{"compound": "orthorhombic Ta2W2CN3", "space_group": "Fmm2", "method": "rSCAN", "remark": "doubtful: it includes the strain energy of another functional's geometry", "energy relative to the composition-weighted average of TaWN2 and TaWC2 in their Pmm2 forms [meV/atom]": -160.4}